| Formula | Space group | Case | Method | Remark | Result |
|---|---|---|---|---|---|
| Be2GeSiN4 | I-4 | (110) surface, ending in BeSiN2 over BeGeN2 and, on the other side, ending in BeGeN2 over BeSiN2 | DFT-r2SCAN | - | average surface energy 2.51 J/m²; energy of occupied surface states above the valence band maximum 0.58 eV; empty surface state depth below EC 0.95 eV; average of the principal surface stresses (mean of both faces, tension positive) -0.5 N/m |
| InSnZr6 | P-6m2 | (10-11) facet, ZrSn-terminated, with ZrIn beneath and, on the other side, terminated by 2 Zr, with 2 Zr and ZrIn beneath | DFT-r2SCAN | - | average surface energy 1.79 J/m²; average of the principal surface stresses (mean of both faces, tension positive) 1.7 N/m |
| Ca5Sb3 | P63/mcm | (0001) facet, Ca3Sb3-terminated, with 2 Ca beneath and, on the other side, terminated by 2 Ca, with Ca3Sb3 beneath | r²SCAN+rVV10 | - | average surface energy 0.72 J/m²; average of the principal surface stresses (mean of both faces, tension positive) 0.2 N/m |
| MgMnRh4Ga2 | P4/mmm | (001) surface, ending in MgGa over 2 Rh and, on the other side, ending in 2 Rh over MnGa | DFT-r2SCAN | - | average surface energy 2.17 J/m²; average of the principal surface stresses (mean of both faces, tension positive) 0.9 N/m |
| CSnTi2 MAX phase | - | (10-11) facet, Sn-terminated, with Ti and C beneath and, on the other side, Ti-terminated, with C beneath | DFT-r2SCAN | - | average surface energy 1.76 J/m²; average of the principal surface stresses (mean of both faces, tension positive) 2.3 N/m |
| CuPt7 | Fm-3m | (100) facet, Pt3Cu-terminated, with 4 Pt beneath and, on the other side, terminated by 4 Pt, with Pt3Cu beneath | DFT-r2SCAN | - | average surface energy 2.13 J/m²; average of the principal surface stresses (mean of both faces, tension positive) 3.0 N/m |
| AgSb3Sn2 | Cc | (001) facet, terminated by 3 Sb, with 2 Sn beneath and, on the other side, Ag-terminated, with 2 Sn beneath | r²SCAN+rVV10 | - | average surface energy 0.54 J/m²; average of the principal surface stresses (mean of both faces, tension positive) 0.4 N/m |
| B4MoNbTa2 | Amm2 | (001) facet, terminated by 2 Ta, with 2 B beneath and, on the other side, NbMo-terminated, with 2 B beneath | DFT-r2SCAN | - | average surface energy 3.66 J/m²; average of the principal surface stresses (mean of both faces, tension positive) 4.9 N/m |
| Hg3Te2Se | Imm2 | (011) surface, ending in half a plane of Hg over Te | r²SCAN+rVV10 | - | average surface energy 0.43 J/m²; average of the principal surface stresses (mean of both faces, tension positive) 0.3 N/m |
| As2MoV | Pmc21 | (010) facet, As-terminated, with V beneath and, on the other side, As-terminated, with Mo beneath | DFT-r2SCAN | - | average surface energy 1.70 J/m²; average of the principal surface stresses (mean of both faces, tension positive) -0.3 N/m |
| B3F12Sr | P63/m | (10-12) facet, terminated by 2 F, with BF2 beneath | DFT-r2SCAN | The work function lies outside the usual range, so it may be wrong | average surface energy 0.18 J/m²; average of the principal surface stresses (mean of both faces, tension positive) 0.2 N/m |
| Ag2CuF7Fe | C2/c | (11-1) facet, terminated by 2 F, with Ag2Fe (out of Ag3Fe) and F beneath and, on the other side, terminated by Ag (out of Ag3Fe), with F and F beneath | r²SCAN+U | - | average surface energy 0.56 J/m²; empty surface state depth below EC 0.27 eV; average of the principal surface stresses (mean of both faces, tension positive) 0.6 N/m |
| Heusler AuCuZn2 | Fm-3m | (111) facet, Cu-terminated, with Zn beneath and, on the other side, Zn-terminated, with Au beneath | DFT-r2SCAN | - | average surface energy 1.21 J/m²; average of the principal surface stresses (mean of both faces, tension positive) 1.4 N/m |
| Al2Cu3GaSe6 | C2 | (11-2) facet, terminated by 3 Cu, with 3 Se, 3 Cu, 3 Se and Ga2Al beneath and, on the other side, terminated by 3 Se, with 3 Al, 3 Se and Ga2Al beneath | DFT-r2SCAN | - | average surface energy 0.49 J/m²; average of the principal surface stresses (mean of both faces, tension positive) 0.0 N/m |
| cubic perovskite BaNbO3 | Pm-3m | (110) facet, BaNbO-terminated, with 2 O beneath and, on the other side, terminated by 2 O, with BaNbO beneath | DFT-r2SCAN | - | average surface energy 1.79 J/m²; average of the principal surface stresses (mean of both faces, tension positive) -0.8 N/m |
| MgYZn | P-62m | (11-20) facet, terminated by 2 Mg, with 3 Zn beneath and, on the other side, Mg-terminated, with 2 Y beneath | DFT-r2SCAN | - | average surface energy 1.16 J/m²; average of the principal surface stresses (mean of both faces, tension positive) 0.9 N/m |
| AgCuGeSe3 | Cc | (110) facet, Se-terminated, with Cu beneath and, on the other side, Cu-terminated, with Se beneath | DFT-r2SCAN | - | average surface energy 0.34 J/m²; average of the principal surface stresses (mean of both faces, tension positive) -0.1 N/m |
| InPS4 | I-4 | (112) surface, ending in S over InP and, on the other side, ending in S over 2 S | DFT-r2SCAN | - | average surface energy 0.34 J/m²; energy of occupied surface states above the valence band maximum 0.50 eV; empty surface state depth below EC 0.23 eV; average of the principal surface stresses (mean of both faces, tension positive) 0.1 N/m |
| In8IrY2 | P4/mmm | (100) facet, terminated by 5 In, with Y2IrIn3 beneath and, on the other side, Y2IrIn3-terminated, with 5 In beneath | DFT-r2SCAN | - | average surface energy 0.92 J/m²; average of the principal surface stresses (mean of both faces, tension positive) 1.8 N/m |
| Ba3Al2SnSi | Imm2 | (001) surface, ending in Ba over Si and, on the other side, ending in Ba over Sn | DFT-r2SCAN | - | average surface energy 0.32 J/m²; average of the principal surface stresses (mean of both faces, tension positive) 0.8 N/m |
| Co6Ge2B | Amm2 | (031) surface, ending in Co over Co and Co and, on the other side, ending in 2 Co over Ge | DFT-r2SCAN | - | average surface energy 1.78 J/m²; average of the principal surface stresses (mean of both faces, tension positive) 1.0 N/m |
| skutterudite CoP3 | - | (110) facet, P-terminated, with 2 P beneath and, on the other side, terminated by 2 P, with Co2P2 beneath | DFT-r2SCAN | - | average surface energy 1.69 J/m²; average of the principal surface stresses (mean of both faces, tension positive) -0.6 N/m |
| Tb3Tl5 | Cmcm | (001) surface, ending in Tl over 2 Tb and, on the other side, ending in TbTl3 over Tl | DFT-r2SCAN | - | average surface energy 0.86 J/m²; average of the principal surface stresses (mean of both faces, tension positive) 1.4 N/m |
| Sc8Se | P-62m | (11-20) facet, terminated by a half layer of Sc, with 2 Sc beneath and, on the other side, terminated by a half layer of Sc, with Sc2Se beneath | DFT-r2SCAN | - | average surface energy 1.28 J/m²; average of the principal surface stresses (mean of both faces, tension positive) 0.9 N/m |